[r²SCAN-D4//ωB97X-D3(BJ)] dissociative electron attachment to gas-phase GeH2(C2H4) yielding H⁻ and GeH(C2H4) (remark: not checked against measurements): thermochemical threshold energy at 0 K = 2.14 eV
[PBE0-D3(BJ)//ωB97X-D3(BJ)] gas-phase dissociative ionization e⁻ + Ta(O)Me3 → TaMe3 + O⁺ + 2 e⁻ (remark: not checked against measurements; a ground state's spin is unsure): thermochemical threshold energy at 0 K = 22.35 eV
[PBE0-D3(BJ)//ωB97X-D3(BJ)] the gas-phase dissociative ionization e⁻ + Mn(CO)2 → Mn(CO)⁺ + CO + 2 e⁻ (remark: not checked against measurements): thermochemical threshold energy at 0 K = 7.69 eV
[B2GP-PLYP-D3(BJ)//ωB97X-D3(BJ)] reaction Zn(CF3)2(g) + e⁻ → Zn(CF3)⁺(g) + CF3(g) + 2e⁻ (remark: not checked against measurements): thermochemical threshold energy at 0 K = 11.19 eV
[PBE0-D3(BJ)//ωB97X-D3(BJ)] the gas-phase dissociative electron attachment e⁻ + IrMeCl3 → IrMeCl2 + Cl⁻ (remark: not checked against measurements): thermochemical threshold energy at 0 K = -1.07 eV
[r²SCAN-D4//ωB97X-D3(BJ)] gas-phase dissociative electron attachment e⁻ + Zr(MeCp)Me → ZrMe⁻ + MeCp (remark: not checked against measurements): thermochemical threshold energy at 0 K = 3.71 eV
[r²SCAN-D4//ωB97X-D3(BJ)] NBr2 + Cl⁺ + 2e⁻ channel in the electron ionization of gas-phase NClBr2 (remark: not checked against measurements): thermochemical threshold energy at 0 K = 14.46 eV
[B2GP-PLYP-D3(BJ)//ωB97X-D3(BJ)] the gas-phase dissociative electron attachment e⁻ + HNEt2 → CH3CH2NHCH2CH2 + H⁻, parent molecule: diethylamine (remark: not checked against measurements): thermochemical threshold energy at 0 K = 3.71 eV